First-principles data

[LDA] wurtzite ZnSe (space group P63mc): calculated smallest direct gap = 1.014 eV; vs experiment: band gap 2.79 eV (wurtzite, 300 K, direct, light polarized normal to c, photoconductivity)
[GW (G0W0@PBE)] CaSe2 (space group C2/c, No. 15): calculated smallest direct gap = 1.551 eV
[rVV10] C16F8I2 (space group P21/c, No. 14), at a pressure of 4 GPa: calculated smallest direct gap = 1.853 eV
[DD-r2SCANH] RbAsH4 (space group C2, No. 5): calculated smallest direct gap = 4.527 eV
[HSE06] LuCuO3 (space group Pbcm, No. 57): calculated smallest direct gap = 2.615 eV, median energy of the optical transitions = 4.871 eV
[LDA] InGeTe3 (space group P-31m, No. 162), (0001) in-plane biaxial strain of +1%: calculated smallest direct gap = 0.453 eV
[DD-RSH-CAM] C10H14O4Pt (space group P-1, No. 2), at a pressure of 3 GPa: calculated smallest direct gap = 5.037 eV
[r2SCAN+rVV10] ScB2N3 (space group P63/m), on the lattice of AlB2N3: calculated smallest direct gap = 2.280 eV